(10-10) W3KTe3 surface (P63/m, #176) / RPBE (remark: on (10−10), next to Te and W) / final-state energy EFS for H2 dissociation (adjacent fragments, RPBE) 1.97 eV
(100) AlRu4Ge3 surface (Pmmm, #47) / RPBE (remark: on the first side of (100), next to Ru) / final-state energy EFS for H2 dissociation (adjacent fragments, RPBE) -0.24 eV
(001) Pd4SrNaSi4 surface (P4/mmm, #123) / RPBE (remark: on (001), next to Si) / final-state energy EFS for H2 dissociation (adjacent fragments, RPBE) -0.18 eV
Ni4GaAl3 (Im-3m), (110) surface / RPBE (remark: on the NiAl side of (110), next to Al and Ni) / final-state energy EFS for H2 dissociation (adjacent fragments, RPBE) -0.22 eV